Calculated properties

DFT-r2SCAN run on BaPa3N3Te in P4/nmm, (001) surface finished: surface energy per unit area = 0.22 J m-2
DFT-PBEsol run on orthorhombic TaWTcC2N in Amm2, (001) face finished: surface energy per unit area = 2.42 J m-2
DFT-r2SCAN run on tetragonal HfCo2Si2 in I4/mmm, (001) face, spin-unpolarized finished: surface energy per unit area = 2.18 J m-2
DFT-r2SCAN run on tetragonal Ag15Ge2P15N32 in I-4, (103) face (remark: perhaps lowered by a distortion) finished: surface energy per unit area = 1.52 J m-2